DFT results

According to PET-OMat-S (machine-learned potential), tetragonal magnesium acetylide (MgC₂) (space group P4₂/mnm) ((001) biaxial strain, ε_∥ = +1%, ε_⊥ = 0) has an E(ε) − E(0) of 1.937 meV atom⁻¹ and a ⟨σ_∥⟩ (tension positive) of 2.334 GPa.
According to DFT-PBEsol, orthorhombic intermetallic Pt₃Au₆ZnHg₂ (space group Cmm2) (biaxially strained by -1% in the (100) plane) (remark: doubtful) has an E(ε) − E(0) of 1.387 meV atom⁻¹.
According to SevenNet-0 (machine-learned potential), Heusler TiCo₂Al (space group Fm-3m) (biaxially strained by +2.4% in the (001) plane) has an E(ε) − E(0) of 5.461 meV atom⁻¹ and a ⟨σ_∥⟩ (tension positive) of 3.178 GPa.
At the PET-OMat-S (machine-learned potential) level, tetragonal Ga₂Se₂Te (space group I4₁md) ((100) biaxial strain, ε_∥ = +4.5%, ε_⊥ = 0) shows an E(ε) − E(0) of 17.00 meV atom⁻¹ and a ⟨σ_∥⟩ (tension positive) of 1.878 GPa.
At the DFT-r2SCAN level, tetragonal Cd₄S₃Se (space group I4/mmm) (-2% [100] uniaxial strain) shows an E(ε) − E(0) of 2.902 meV atom⁻¹ and a uniaxial stress (tension positive) of -2.283 GPa.
At the PET-MAD-S 1.6 (machine-learned potential) level, tetragonal intermetallic IrCu₈ (space group I4/mmm) (+1.5% uniaxial deformation along [110], cell otherwise fixed) shows an E(ε) − E(0) of 1.611 meV atom⁻¹ and a uniaxial stress (tension positive) of 2.889 GPa.
At the rVV10 level, trigonal hafnium titanium telluride (HfTi₂Te₆) (space group P-31m) (biaxially strained by -2% in the (0001) plane) (remark: doubtful) shows an E(ε) − E(0) of 6.263 meV atom⁻¹.
At the DFT-r2SCAN level, ZrMnCoGe (space group F-43m) (+3% biaxial strain in the (001) plane) shows an E(ε) − E(0) of 27.06 meV atom⁻¹ and a ⟨σ_∥⟩ (tension positive) of 10.26 GPa.